compound	symmetry	theory	result
Ba4ZrSe6	R-3c	r2SCAN+rVV10	hole mass (in the ab plane) 2.1 m_e; hole mass (along c) 2.0 m_e
Sc(TeO3)F	Pnna	DFT-r2SCAN	hole mass (along a) 1.1 m_e; hole mass (along c) 3.8 m_e
MgAl2GeO6	C2/c	DFT-r2SCAN	hole mass (along a) 1.6 m_e; hole mass (normal to the ab plane) 3.3 m_e; hole mass (along b) 23 m_e
BaPtF6	R-3	DFT-r2SCAN	hole mass (in the ab plane) 10 m_e; hole mass (along c) 13 m_e
AgBiGe2S6	C2/c	DFT-r2SCAN	hole mass (at 6° from the normal to the bc plane) 0.54 m_e; hole mass (along b) 1.1 m_e; hole mass (at 6° from c) 2.0 m_e
zero-dimensional perovskite Cs4PbBr6	R-3c	r2SCAN+rVV10	hole mass (in the ab plane) 6.0 m_e; hole mass (along c) 12 m_e
SrSnO3	C2221	DFT-r2SCAN	hole mass (along b) 2.7 m_e; hole mass (along a) 4.7 m_e; hole mass (along c) 22 m_e
CrBe2	P6_3/mmc	DFT-r2SCAN	hole mass (in the ab plane) 1.3 m_e; hole mass (along c) 1.4 m_e
ScCrF5	P2_1/c	r2SCAN+U	hole mass (at 3° from c) 12 m_e; hole mass (along b) 38 m_e
CaAlH5	P2_1/c	DFT-r2SCAN	hole mass (along [10−1]) 0.65 m_e; hole mass (at 21° from the normal to the bc plane) 0.72 m_e; hole mass (along b) 1.8 m_e
Na3Rh3SnO8	R-3m	DFT-r2SCAN	hole mass (in the ab plane) 2.4 m_e; hole mass (along c) 6.8 m_e
C22H32N6O6	P-1	r2SCAN+rVV10	hole mass (at 15° from a) 7.4 m_e; hole mass (at 22° from b) 14 m_e